Calculated properties

compound  space group  system  functional  remark  highest-frequency Γ mode without LO–TO splitting [1/cm]
chalcopyrite cadmium tin diarsenide  I-42d  biaxial ε∥ = +0.8%, (110) plane  LDA  without LO-TO splitting  224
tetragonal NbCoGa2  P4/mmm  -  r2SCAN  without LO-TO splitting  253
orthorhombic ordered Hg0.5Zn0.5S  Pmc2_1  -  PET-OMat-S (machine-learned potential)  without LO-TO splitting  305
cubic Cs2LiMoF6  Fm-3m  -  HSE06  without LO-TO splitting  486
monoclinic MgAg2Al2  C2/m  3 GPa  PET-OMat-S (machine-learned potential)  without LO-TO splitting  357
orthorhombic BaGa2S2Se2  Cccm  -  r2SCAN  without LO-TO splitting  373
rhombohedral W2Co3Cu  R-3m  -  HSE06  doubtful: the cells may be in different spin or electronic states, so their differences needn't come from the stated change; without LO-TO splitting  414
rhombohedral ordered ReSTe0.75Se0.25  R3m  -  PET-OMat-S (machine-learned potential)  without LO-TO splitting  438